Simulation summary

monoclinic HfO2, scandium on the hafnium site neighboring titanium on the hafnium site by HSE06 (remark: the host may rearrange around Sc_Hf–Ti_Hf(+1)) => net spin moment at charge +1 2 μ_B